At the r2SCAN + T-matrix and Boltzmann transport level, a vacancy on N's site in beta-Si3N4 in P63/m (2c (on the threefold axis) N site, charge +1, no free-carrier scattering, 1e20 defects/cm³, averaged over directions) (remark: this method missed its lab check on dopants that give free carriers; the defect's scattering is probably a little low; this method makes the pure crystal's conductivity far too high; a lower structure may have been missed; this charge state may not be the stable one) shows an additional thermal resistivity at 300 K of 4.6 m K/kW.